Computed values

Compound	Symmetry	Functional	Result
YCoBN	P4/nmm, no. 129	MS1	volume 11.2 Å³/atom
Hf$_3$CN$_2$	P$\bar{3}$m1, no. 164	GGA-PBEsol	lowest optical phonon at the zone centre (negative if imaginary) 103.3 cm⁻¹; resistivity from phonons at 300 K (in the basal plane) 12.13 μΩ cm; resistivity from phonons at 300 K (along c) 11.92 μΩ cm; electron-phonon coupling constant λ 0.573; electrons' mean free path at 300 K 7.342 nm
InGa3N3As	P3m1	r²SCAN	volume 14.9 Å³/atom
barium tetrafluorostannate	P4/mmm, no. 123	MS1	hole mass (harmonic mean over directions) 1.927 m_e
Mg$_2$Cd$_2$Te$_3$S	Pm, no. 6	GGA-PBEsol	static permittivity 8.5
Ca$_2$Au$_2$Ga	C2/m, no. 12	GGA-PBEsol	calculated band gap 0.00 eV
KNS$_3$	R3m, no. 160	PET-MAD-S 1.6 (machine-learned potential)	energy of formation -0.09 eV/atom
YZrIn$_4$	F$\bar{4}$3m, no. 216	r²SCAN	energy of formation -0.32 eV/atom
ScAlB$_2$N$_4$	Pm, no. 6	r²SCAN	hole mass (harmonic mean over directions) 1.318 m_e
In$_4$GeSb$_2$S	I$\bar{4}$2m, no. 121	PET-MAD-S 1.6 (machine-learned potential)	energy of formation -0.24 eV/atom
La$_6$In$_2$NO	Fm$\bar{3}$m, no. 225	HSE06	calculated band gap 0.00 eV
LaIrIn$_2$	Cmcm, no. 63	OFR2	energy of formation -0.67 eV/atom